amorphous InGaZnO4 of low density (5.53 g/cm³), O atom (bonded to 2 In, 1 Ga and 1 Zn; 3.73 Å from the defect) at interstitial H (charge -1; as a hydroxyl; nearest metals In at 2.5 Å, Ga at 2.6 Å, In at 2.8 Å, In at 2.8 Å and Zn at 2.9 Å) by DFT-r2SCAN (remark: such values missed their lab check; a learned potential made the glass; it may ionize in a larger cell; metals trap two of the electrons, and in HSE06 such forms are almost never as stable as charge +1) → C_Q(¹⁷O) 4.77 MHz, EFG asymmetry parameter η 0.68
α-quartz SiO2(0001) with a geminal silanol density of 9.7 nm⁻², etch step (*O)2SiF2 + FNO(g) → (*O)SiF3 + *ONO (FNO breaking the Si-O back bond), 1.44 nm² supercell by r2SCAN+rVV10 → calculated pre-reaction bandgap of the thin slab with surface states 6.22 eV, calculated E_g of the thin slab with adsorbed products, surface states included 3.26 eV
Ru(EtCp)(dmpd) adsorbed on Ru(0001) precovered with 5.0 H per nm², 1.59 nm² cell, dmpd: 2,4-dimethylpentadienyl by rev-vdW-DF2 (remark: the search may have missed a lower arrangement of the layer) → shortest adsorbate-to-substrate C–Ru bond distance 2.33 angstrom, shortest adsorbate-to-substrate H–Ru bond distance 1.94 angstrom, r_max(Ru–C), adsorbate-internal bonds 2.29 angstrom, maximum C–C bond distance in the adsorbate 1.53 angstrom, r(C–H) within the adsorbate 1.15 angstrom
freestanding (001)-oriented HfO2 thin film 6 cation layers thick, cut from the ferroelectric orthorhombic Pca2_1 phase, polar c axis, Cl⁻ adsorption on the positive face and H⁺ adsorption on the negative face, 1 of each per 26 Å² surface cell by r2SCAN+rVV10 (remark: not checked against measurements) → average M–Cl_2c bond length on the positive polar face 2.66 angstrom, mean Bader partial charge on chlorine atoms bridging 2 cations at the face toward which the polarization points -0.70 e, average M–O_2c bond length on the positive polar face 1.98 angstrom, mean Bader partial charge on oxygen atoms bridging 2 cations at the face toward which the polarization points -1.27 e, average M–O_3c bond length on the positive polar face 2.11 angstrom, mean Bader partial charge on oxygen atoms bridging 3 cations at the face toward which the polarization points -1.26 e